Calculated properties

| Crystal | System | Method | Remark | est. post-escape outward K.E. of GeCl (recoil energy 7.012 eV) [eV] | est. post-escape outward K.E. of GeCl (recoil energy 7.398 eV) [eV] |
|---|---|---|---|---|---|
| Si₀.₅Ge₀.₅(100)-(2×1) with one H on each dimer atom, then H replaced by Cl at 6.5 per nm² | recoil ejection of GeCl from the surface, Ge at z_top − 2.05 Å (z_top = highest atom), GeCl kicked as one unit along the outward normal, bonded to the surface via 2 Ge-Ge and 1 Ge-Si, A = 1.22 nm², T = 0 K | r2SCAN molecular dynamics | not checked against measurements | 0.22 | 0.73 |